r2SCAN+rVV10 + transition-state theory with a kT/h prefactor predicts that a C dangling bond (backed by three C) near the interface of SiO2 on diamond(111) (0.7 Å into the diamond from interface 1, total charge 0, reaction: C• + H2 → C-H + H) (remark: one path at one site in one model; not checked against measurements) has a log₁₀ of the forward reaction rate (s⁻¹) including zero-point energy at 125 °C of 6.1, a log₁₀ of the forward reaction rate (s⁻¹) including zero-point energy at 400 °C of 9.1, a log10(k_rev/s⁻¹) with zero-point energy correction at 125 °C of 7.8 and a log10(k_rev/s⁻¹) with zero-point energy correction at 400 °C of 10.1.
HSE06 + transition-state theory with a kT/h prefactor predicts that V_O defect in the interface region of a-ZrO₂ on a-Al₂O₃ (0.9 Å into the amorphous Al2O3 from interface 1, total charge +1, reaction: H in the O vacancy → the vacancy + H on a nearby anion) (remark: one path at one site in one model; not checked against measurements) has a log₁₀ of the forward reaction rate (s⁻¹) including zero-point energy at 125 °C of -25.2 and a log₁₀ of the forward reaction rate (s⁻¹) including zero-point energy at 400 °C of -9.4.
HISS + transition-state theory with a kT/h prefactor predicts that a Si dangling bond (backed by three Si, a centre of the Pb family) near the interface of SiO₂ on Si₀.₇₅Ge₀.₂₅(110) with the in-plane lattice parameter of the Si₀.₇₅Ge₀.₂₅ fixed to that of Si (0.9 Å into the Si0.75Ge0.25 from interface 1, total charge +1, reaction: Si-H + H on an anion → bare Si + H2) (remark: one path at one site in one model; the same calculation in HSE06 missed its lab check) has a log₁₀ of the forward reaction rate (s⁻¹) including zero-point energy at 125 °C of 3.1, a log₁₀ of the forward reaction rate (s⁻¹) including zero-point energy at 400 °C of 7.3, a log10(k_rev/s⁻¹) with zero-point energy correction at 125 °C of 7.2 and a log10(k_rev/s⁻¹) with zero-point energy correction at 400 °C of 9.8.
HISS + transition-state theory with a kT/h prefactor predicts that a Si DB backed by three Si atoms near the Si(001)/Si₂N₂O interface (1.0 Å into the Si from interface 2, total charge 0, reaction: Si-H → H in one of that atom's back bonds) (remark: one path at one site in one model; the same calculation in HSE06 missed its lab check) has a log₁₀ of the forward reaction rate (s⁻¹) including zero-point energy at 125 °C of -9.6, a log₁₀ of the forward reaction rate (s⁻¹) including zero-point energy at 400 °C of -0.2, a log10(k_rev/s⁻¹) with zero-point energy correction at 125 °C of 9.1 and a log10(k_rev/s⁻¹) with zero-point energy correction at 400 °C of 10.9.
HSE06 + transition-state theory with a kT/h prefactor gives an O vacancy near the interface of amorphous Al2O3 on amorphous InGaZnO4 (1.4 Å into the amorphous Al2O3 from interface 2, total charge +1, reaction: H in the O vacancy → the vacancy + H on a nearby anion) (remark: one path at one site in one model; may include a change elsewhere in the stack; more than one step, with one saddle converged; not checked against measurements) a log₁₀ of the forward reaction rate (s⁻¹) including zero-point energy at 125 °C of -15.1 and a log₁₀ of the forward reaction rate (s⁻¹) including zero-point energy at 400 °C of -3.4.
LC-ωPBE + transition-state theory with a kT/h prefactor predicts that a three-coordinated Si dangling-bond site (all three neighbours O) near the interface of SiO₂ on a Si(001) substrate, interface model 2 (2.6 Å into the amorphous SiO2 from interface 1, total charge 0, reaction: Si• + NH3 → Si-NH2 + H) (remark: one path at one site in one model; the released atom ends up bonded, not free; an end point may not be fully relaxed; a higher saddle may be missing; more than one step, with one saddle converged; not checked against measurements) has a log₁₀ of the forward reaction rate (s⁻¹) including zero-point energy at 125 °C of 7.1 and a log₁₀ of the forward reaction rate (s⁻¹) including zero-point energy at 400 °C of 9.7.
HSE06 + transition-state theory with a kT/h prefactor gives V_O defect in the interface region of a-HfO₂ on a-In₃GaZn₂O₈ (0.5 Å into the amorphous In3GaZn2O8 from interface 1, total charge +2, reaction: H in the O vacancy + H on a nearby anion → the vacancy + H2) (remark: one path at one site in one model; the reactants have a lower arrangement; not checked against measurements) a log₁₀ of the forward reaction rate (s⁻¹) including zero-point energy at 125 °C of 3.1 and a log₁₀ of the forward reaction rate (s⁻¹) including zero-point energy at 400 °C of 7.3.
r2SCAN+rVV10 + transition-state theory with a kT/h prefactor predicts that silicon dangling bond backed by one germanium, one oxygen and one silicon atom near the interface of HfO₂/SiO₂ on Si₀.₅Ge₀.₅(001) strained to the silicon lattice (0.7 Å into the Si0.5Ge0.5 from interface 1, the upper (001) face of Si0.5Ge0.5 against SiO2, total charge 0, reaction: Si• + H2 → Si-H + H) (remark: one path at one site in one model; the released atom ends up bonded, not free; the same calculation in HSE06 missed its lab check) has a log₁₀ of the forward reaction rate (s⁻¹) including zero-point energy at 125 °C of 3.4 and a log₁₀ of the forward reaction rate (s⁻¹) including zero-point energy at 400 °C of 7.5.
r2SCAN + transition-state theory with a kT/h prefactor predicts that a regular Si-O bond near the interface of HfO2/SiO2 on Si(001) (1.7 Å into the amorphous SiO2 from interface 1, the upper (001) face of Si against SiO2, total charge 0, reaction: among the atoms of Si-O + H2O, a step that breaks Hf-O and O-H and forms O-H and Si-O) (remark: one path at one site in one model; a more direct path may be much lower; not checked against measurements) has a log₁₀ of the forward reaction rate (s⁻¹) including zero-point energy at 125 °C of -24.3, a log₁₀ of the forward reaction rate (s⁻¹) including zero-point energy at 400 °C of -8.9, a log10(k_rev/s⁻¹) with zero-point energy correction at 125 °C of 5.7 and a log10(k_rev/s⁻¹) with zero-point energy correction at 400 °C of 8.9.
HSE06 + transition-state theory with a kT/h prefactor gives a Ga DB (As_2O back-bonded) near Al₂O₃/In₀.₅Ga₀.₅As(001) with cation termination (0.5 Å into the In0.5Ga0.5As from interface 2, the lower cation-terminated (001) face of In0.5Ga0.5As against Al2O3, total charge 0, reaction: Ga-H + H2O → Ga-OH + H2) (remark: one path at one site in one model; an end point may not be fully relaxed; more than one step, with one saddle converged; not checked against measurements) a log₁₀ of the forward reaction rate (s⁻¹) including zero-point energy at 125 °C of 3.4 and a log₁₀ of the forward reaction rate (s⁻¹) including zero-point energy at 400 °C of 7.5.
HSE06 + transition-state theory with a kT/h prefactor predicts that a regular O atom near the interface of amorphous SiO2 on amorphous InGaZnO4 (model 2) (5.7 Å into the amorphous SiO2 from interface 1, total charge +1, reaction: O-H → H on another O, sought towards the channel's middle) (remark: one path at one site in one model; may include a change elsewhere in the stack; not checked against measurements) has a log₁₀ of the forward reaction rate (s⁻¹) including zero-point energy at 125 °C of 1.4, a log₁₀ of the forward reaction rate (s⁻¹) including zero-point energy at 400 °C of 6.3, a log10(k_rev/s⁻¹) with zero-point energy correction at 125 °C of -0.6 and a log10(k_rev/s⁻¹) with zero-point energy correction at 400 °C of 5.1.
r2SCAN + transition-state theory with a kT/h prefactor gives regular O site near the interface between amorphous InGa₃Zn₂O₈ and amorphous Al₂O₃ on top of it (0.7 Å into the amorphous Al2O3 from interface 1, total charge +1, reaction: O-H → H on another O, sought towards the channel's middle) (remark: one path at one site in one model; the reactants have a lower arrangement; not checked against measurements) a log₁₀ of the forward reaction rate (s⁻¹) including zero-point energy at 125 °C of 10.5 and a log₁₀ of the forward reaction rate (s⁻¹) including zero-point energy at 400 °C of 11.7.
LC-ωPBE + transition-state theory with a kT/h prefactor gives a carbon dangling bond back-bonded to three silicon atoms near the interface of SiO₂ on the polar basal faces of 4H-SiC (model #2) (0.8 Å into the 4H-SiC from interface 2, the C face, (000-1), of 4H-SiC against SiO2, total charge 0, reaction: C• + H2 → C-H + H) (remark: one path at one site in one model; the same calculation in HSE06 missed its lab check) a log₁₀ of the forward reaction rate (s⁻¹) including zero-point energy at 125 °C of 0.7, a log₁₀ of the forward reaction rate (s⁻¹) including zero-point energy at 400 °C of 5.9, a log10(k_rev/s⁻¹) with zero-point energy correction at 125 °C of 1.2 and a log10(k_rev/s⁻¹) with zero-point energy correction at 400 °C of 6.2.
r2SCAN + transition-state theory with a kT/h prefactor predicts that a Ge DB backed by three Ge atoms near the Ge(001)/GeO₂ interface (1.5 Å into the Ge from interface 2, total charge +1, reaction: Ge-H + H in a bond of the channel → bare Ge + H2) (remark: one path at one site in one model; an end point may not be fully relaxed; more than one step, with one saddle converged; not checked against measurements) has a log₁₀ of the forward reaction rate (s⁻¹) including zero-point energy at 125 °C of 5.4 and a log₁₀ of the forward reaction rate (s⁻¹) including zero-point energy at 400 °C of 8.7.
HSE06 + transition-state theory with a kT/h prefactor gives V_O defect in the interface region of a-HfO₂ on a-Al₂O₃ (1.9 Å into the amorphous Al2O3 from interface 1, total charge +1, reaction: H in the O vacancy → the vacancy + H on a nearby anion) (remark: one path at one site in one model; not checked against measurements) a log₁₀ of the forward reaction rate (s⁻¹) including zero-point energy at 125 °C of -28.3, a log₁₀ of the forward reaction rate (s⁻¹) including zero-point energy at 400 °C of -11.2, a log10(k_rev/s⁻¹) with zero-point energy correction at 125 °C of 0.9 and a log10(k_rev/s⁻¹) with zero-point energy correction at 400 °C of 6.0.
LC-ωPBE + transition-state theory with a kT/h prefactor gives an N-Ga3 dangling bond near the polar GaN/SiO₂ interfaces (1.0 Å into the GaN from interface 2, the N face, (000-1), of GaN against SiO2, total charge 0, reaction: N• + H2 → N-H + H) (remark: one path at one site in one model; the reactants have a lower arrangement; not checked against measurements) a log₁₀ of the forward reaction rate (s⁻¹) including zero-point energy at 125 °C of 7.7 and a log₁₀ of the forward reaction rate (s⁻¹) including zero-point energy at 400 °C of 10.1.